Simulation summary

According to DFT-PBEsol, monoclinic Cs₄F₅Tl (space group C2/m, No. 12) has a harmonic average of the effective mass of holes over crystal directions of 5.309 m0, a G_VRH of 12.82 GPa, an aggregate Young's modulus Y (VRH) of 34.36 GPa, a ν (Hill average) of 0.340 and an isotropic aggregate VP of 3.049 km s⁻¹.
At the DFT (r2SCAN) level, a 2D sheet of MoTe₂ (in-plane εxx = εyy = +6%) shows a theoretical bandgap of 0.0 eV.
At the GFN1-xTB (tight binding) level, WSSe (space group P-6m2) (-1% biaxial strain in the (0001) plane) (remark: doubtful) shows an electron effective mass of 0.63 m0.
At the DFT-PBEsol level, monoclinic C₆Ta₂VW₃ (space group Cm, No. 8) (-3% (010) biaxial strain) shows a volume per atom of 10 Å³/atom.
According to DFT-PBEsol, monoclinic HfN₆Zr₅ (space group C2/m, No. 12) ([010] axis strained uniaxially by +0.5%) has a N(E) within ~0.4 eV of EF of 0.319 states/eV per atom, an E_strain of 0.293 meV per atom and a uniaxial normal stress (compression negative) of 1.816 GPa.
According to WC, monoclinic NbO₈Ti₃ (space group P2/m, No. 10) (remark: doubtful) has a N(E) within ~0.4 eV of EF of 0.319 states/eV per atom.
At the PET-OMat-S (machine-learned potential) level, LuSi (space group Cmcm) shows a volume per atom of 20 Å³/atom.
According to DFT-PBEsol, HfMoZrNbO8 (space group P2) has a volume per atom of 13 Å³/atom.
According to DFT-PBEsol, ScTaZnAs (space group Pmmn) has a volume per atom of 18 Å³/atom.
According to DFT-PBEsol, monoclinic CPb₃ (space group Pm, No. 6) ([100] axis strained uniaxially by -2.4%) has a maximum first-shell bond length around carbon of 2.289 Å and a ⟨ε⊥⟩ of 0.807 %.
At the DFT-PBE level, tetragonal Li₂NbO₆Ta (space group P4/m, No. 83) (remark: doubtful) shows a harmonic average of the effective mass of holes over crystal directions of 1.802 m0.
According to SevenNet-0 (machine-learned potential), orthorhombic ordered Hf₀.₇₅Ti₀.₂₅O₂ (space group Cmmm, No. 65) has a configurational energy (Immm ordering taken as zero) of -1.803 meV per atom.
According to DFT-PBEsol, hexagonal-diamond Ge (space group P6₃/mmc, No. 194) has a bulk modulus K of 66 GPa. Experiment gives Ge (diamond, Fd-3m) a bulk modulus of 75 GPa (300 K).
According to MACE-MPA-0 (machine-learned potential), B-phase O₂V ([100] axis strained uniaxially by -3%) has an E_strain of 5.275 meV per atom and a uniaxial normal stress (compression negative) of -4.668 GPa.
At the LAK level, trigonal LuO₃Y (space group P3m1, No. 156) (biaxially strained by +3% in the (0001) plane, cell otherwise fixed) shows an electron effective mass of 0.43 m0.
At the hybrid DFT (HSE06) level, orthorhombic Br₃InNi (space group Pnma, No. 62) shows a total magnetic moment per atom of 0.4 μ_B/atom.
According to DFT-PBEsol, Ti4CN3 (space group Pm-3m) (at 7.5 GPa) has a ν (Hill average) of 0.216, an isotropic aggregate VP of 10.65 km s⁻¹, a polycrystalline transverse sound velocity of 6.412 km s⁻¹ and a ΘD (elastic) of 1008 K.
At the DFT-PBE level, monoclinic ordered Hf₀.₂₅Zr₀.₇₅C (space group C2/m, No. 12) shows a min. Zr–1NN distance of 2.347 Å and a maximum first-shell bond length around zirconium of 2.359 Å.
According to rev-vdW-DF2, trigonal Se₃TaTeW (space group P3m1, No. 156) ([11̄00] axis strained uniaxially by -1%) has a unit-cell parameter a of 3.404 Å, a c of 13.31 Å, a crystallographic density Dx of 9.011 g/cm³, an average distance from each atom to its closest neighbor of 2.602 Å, a min. Se–1NN distance of 2.562 Å and a maximum first-shell bond length around selenium of 2.581 Å.
According to PET-OMat-S (machine-learned potential), BaSnS3 (space group P63/mmc) has a single-crystal elastic constant C11 of 71.67 GPa, a single-crystal elastic constant C12 of 25.66 GPa, a single-crystal elastic constant C13 of 9.86 GPa, a single-crystal elastic constant C33 of 99.66 GPa and a single-crystal elastic constant C44 of -59.05 GPa.
According to LAK, hexagonal CuRu (space group P6̄m2, No. 187) (using the CoCu cell parameters) has a N(E) within ~0.2 eV of EF of 0.937 states/eV per atom and an average Fermi velocity of 4.752 10⁵ m/s.
According to rigid-ion Morse (force field), BaSrTi2O6 (space group Cm) (+3% biaxial strain in the (001) plane) (remark: doubtful) has an E_strain of 14.77 meV per atom and a ⟨σ∥⟩ (tension positive) of 6.055 GPa.
According to DFT-PBE, a 2D sheet of HfS₂ (in-plane εxx = εyy = +1.5%) (remark: without LO-TO splitting) has a highest Γ-point phonon frequency of 308 cm-1.
At the GFN1-xTB (tight binding) level, orthorhombic ordered Sn₀.₁₂₅Si₀.₈₇₅ (space group Amm2, No. 38) (-2% (001) biaxial strain) (remark: without LO-TO splitting) shows a highest Γ-point phonon frequency of 476 cm-1.